Calculated properties

Within PET-OMat-S (machine-learned potential), Ag2 Cu5 Ni1 (No. 47) is found to have a lowest optical phonon at the zone centre (negative if imaginary) of 67.56 cm⁻¹. La2 Ni1 Pb2 Pd1 (No. 187) was studied in PET-OMat-S (machine-learned potential), where its lowest optical phonon at the zone centre (negative if imaginary) equals -53.27 cm⁻¹. Pb2Sn2SSe3 (P4mm) was studied in DFT-r2SCAN, where its lowest optical phonon at the zone centre (negative if imaginary) equals -40.47 cm⁻¹. Within PET-OMat-S (machine-learned potential), Pb4ZnS3Se2 (I4mm) is found to have a lowest optical phonon at the zone centre (negative if imaginary) of -110.5 cm⁻¹. Within PET-OMat-S (machine-learned potential), ordered Pb2MgSe2.5Te0.5 (No. 164) is found to have a lowest optical phonon at the zone centre (negative if imaginary) of 27.47 cm⁻¹. Within DFT-r2SCAN, Fe2AuPdNi4 (P4/mmm) is found to have a lowest optical phonon at the zone centre (negative if imaginary) of 109.4 cm⁻¹. Within PET-MAD-S 1.6 (machine-learned potential), Cs2AgAuTe2 (P-6m2) is found to have a lowest optical phonon at the zone centre (negative if imaginary) of 29.44 cm⁻¹. Ca1 Cu1 Ru1 Si2 (No. 119) was studied in DFT-PBEsol, where its lowest optical phonon at the zone centre (negative if imaginary) equals 160.5 cm⁻¹. Within PET-OMat-S (machine-learned potential), As1 Cr1 Pt5 (No. 123) is found to have a lowest optical phonon at the zone centre (negative if imaginary) of 64.29 cm⁻¹. Rb2Pb2AsP (R3m) was studied in SevenNet-l3i5 (machine-learned potential), where its lowest optical phonon at the zone centre (negative if imaginary) equals 14.54 cm⁻¹. RbInBiH (R3m) was studied in PET-OMAD-S (machine-learned potential), where its lowest optical phonon at the zone centre (negative if imaginary) equals 54.30 cm⁻¹. Within SevenNet-l3i5 (machine-learned potential), Ni2Pd4Cu3Al3 (P3m1) is found to have a lowest optical phonon at the zone centre (negative if imaginary) of 28.46 cm⁻¹. Cd1 Mg1 Se3 Zn1 (No. 44) was studied in DFT-r2SCAN, where its lowest optical phonon at the zone centre (negative if imaginary) equals 47.33 cm⁻¹. Within CHGNet 0.3.0 (machine-learned potential), Mn1 O6 Pb2 W1 (No. 225) is found to have a lowest optical phonon at the zone centre (negative if imaginary) of -176.9 cm⁻¹. ordered Si0.5Sn0.5 (No. 186) ((0001)-plane biaxial strain: +3%, cell clamped out of plane) was studied in DFT-r2SCAN, where its lowest optical phonon at the zone centre (negative if imaginary) equals 54.34 cm⁻¹. AuCuZn2 (Pmmn) (-2.4% biaxial strain in the (001) plane, other dimensions held) was studied in PET-OMat-S (machine-learned potential), where its lowest optical phonon at the zone centre (negative if imaginary) equals 57.26 cm⁻¹. Within PET-MAD-S 1.6 (machine-learned potential), InAl5P2Sb4 (Cm) is found to have a lowest optical phonon at the zone centre (negative if imaginary) of 39.16 cm⁻¹. Within DFT-PBEsol, Li3 Mn1 Pt4 (No. 47) is found to have a lowest optical phonon at the zone centre (negative if imaginary) of 76.11 cm⁻¹. Cu2 Ni1 Sn1 (No. 123) (-3% strain applied along the [110] axis) was studied in DFT-r2SCAN, where its lowest optical phonon at the zone centre (negative if imaginary) equals 119.1 cm⁻¹. C26H10F4S4 (No. 14) was studied in HSE06+D3(BJ), where its lowest optical phonon at the zone centre (negative if imaginary) equals 19.60 cm⁻¹. Na2 Sc1 Te4 Y1 (No. 10) was studied in MACE-MPA-0 (machine-learned potential), where its lowest optical phonon at the zone centre (negative if imaginary) equals 51.64 cm⁻¹. Ag1 Au1 Ba1 Ge2 (No. 119) was studied in SevenNet-0 (machine-learned potential), where its lowest optical phonon at the zone centre (negative if imaginary) equals -27.01 cm⁻¹. Within PET-MAD-S 1.6 (machine-learned potential), La2Au2Cu (C2/m) is found to have a lowest optical phonon at the zone centre (negative if imaginary) of 38.05 cm⁻¹. C1 Co6 Hf2 (No. 225) was studied in DFT-r2SCAN, where its lowest optical phonon at the zone centre (negative if imaginary) equals 100.1 cm⁻¹.